Calculated properties

Q: What does rev-vdW-DF2 give for AlI adsorbed on Al/Rh-terminated RhAl(110)?
A: The shortest bond from adsorbate Al to surface Rh is 2.43 Å, the shortest bond from adsorbate Al to surface Al is 2.88 Å and the Al-I bond length within the adsorbate is 2.48 Å.

Q: What does rev-vdW-DF2 give for AlH3(N(CH3)3) adsorbed on Rh(111) precovered with 6.0 Cl per nm² (1.01 nm² cell) (remark: an adsorbed state may be short-lived; it may split as it lands)?
A: The shortest bond from adsorbate Al to surface Rh is 2.40 Å, the shortest bond from adsorbate H to surface Rh is 1.64 Å, the Al-N bond length within the adsorbate is 1.97 Å, the longest C-N bond length within the adsorbate is 1.50 Å and the longest Al-H bond length within the adsorbate is 1.87 Å.